PBEsol predicts that a Na substitutional on Ba in cubic Ba3GeO5 in P-43m, cubic (1 out of 12) has a total magnetization of the cell of 1 μ_B and a largest atomic spin magnetic moment of 0.290 μ_B. PBEsol+DMFT gives a neutral Sc-on-Co antisite defect in tetragonal Sc3CoAu2 in P4/mmm, tetragonal (supercell of 24 atoms) a largest paramagnetic-state d-shell local moment at long times of 0.272 μ_B and an instantaneous d-shell moment (maximum over sites) of 1.470 μ_B. r2SCAN predicts that the (311) surface of PtIn2 in Fm-3m (3.8 Å film) has a mean nearest-neighbour distance of 2.612 Å, a slab thickness between the outermost nuclei of 3.266 Å and a minimum atomic pair distance r_min of 2.600 Å. HSE06 gives the (100) surface of Cd3Zn2Te5 in I-4m2 (4.5 Å film) a surface energy per unit area of 0.2 J/m^2. WC gives a neutral Mg interstitial in Mg3Y3Au2Al in P-62m (27-atom cell) a N(E) within ~0.4 eV of EF of 0.553 states/eV per atom. HSE06 gives a (11-20)-oriented surface of rhombohedral V3AgS6 in R-3, rhombohedral (film thickness 10.9 Å) (remark: doubtful) a calculated lowest direct bandgap of 0.226 eV. PBEsol gives tetragonal Fe3Pt2Ni in P4/mmm, tetragonal a volume per atom of 13 Å^3/atom. PET-MAD-S 1.6 (machine-learned potential) predicts that orthorhombic Ti2As in Pnma, orthorhombic has a volume per atom of 16 Å^3/atom.